Ba2U2O7 (Imma) was studied in r2SCAN+U (remark: the magnetic order is undecided), where its net magnetic moment μ equals 0.00 Bohr magnetons per atom.